RPBE run on SiH4 on clean TiN(100), coverage 0.86 per nm², intact finished: minimum Si-N distance between adsorbate Si and surface N = 1.78 angstrom